Calculated properties

Calculations on perovskite GaHoO3 with GW (G0W0 from r2SCAN) (remark: 4f levels left out) yield a calculated smallest direct band-gap energy E_g,dir of 6.45 eV, a Z(VBM) of 0.79 and a Z(CBM) of 0.84.
Calculations on Sr3Hf2TiO9 in P-3m1 with GW (G0W0 from r2SCAN) yield a calculated smallest direct band-gap energy E_g,dir of 5.11 eV, a Z(VBM) of 0.76, a Z(CBM) of 0.77, a calculated electronic band gap E_g with SOC included of 4.90 eV and a calculated minimum direct band gap with spin-orbit coupling of 5.09 eV.
Calculations on TaSrF6 in R-3m with DFT-HSE06 yield a calculated smallest direct band-gap energy E_g,dir of 2.39 eV.
Calculations on AlNaAs2O7 in P2_1/c with DFT-HSE06 yield a calculated smallest direct band-gap energy E_g,dir of 5.22 eV and a calculated electronic band gap E_g with SOC included of 5.20 eV.
Calculations on Fr2RbNbF6 in Fm-3m with DFT-HSE06 yield a calculated smallest direct band-gap energy E_g,dir of 2.21 eV.
With r2SCAN+U, we obtain for LiNiCoF6 in P42nm a calculated smallest direct band-gap energy E_g,dir of 1.99 eV.
With DFT-HSE06, we obtain for CdTl4I6 in P4/mnc a calculated smallest direct band-gap energy E_g,dir of 2.61 eV, a calculated electronic band gap E_g with SOC included of 2.23 eV and a calculated minimum direct band gap with spin-orbit coupling of 2.23 eV. When CdTl4I6 (P4/mnc) is measured, the band gap is 2.8 eV.
With DFT-r2SCAN, we obtain for Ir2TaScSb2 in Pmn2_1 a calculated smallest direct band-gap energy E_g,dir of 1.18 eV and a calculated electronic band gap E_g with SOC included of 0.72 eV.